formula, space group, case, method, result
SrAu2Se2, I41/amd, -, r2SCAN, mass per unit volume 7.87 g/cm³; cohesion energy 3.69 eV atom⁻¹
RuIn26N27, F-43m, -, HSE06, mass per unit volume 6.91 g/cm³; energy relative to competing phases 155 meV per atom
VHfSi, P4/nmm, (001) surface, r2SCAN, surface energy per unit area 2.44 J m-2
Zn2Y5, C2/c, -, r2SCAN, mass per unit volume 4.88 g/cm³; energy relative to competing phases 57 meV per atom; cohesion energy 3.54 eV atom⁻¹; DOS at E_F 0.65 per eV per atom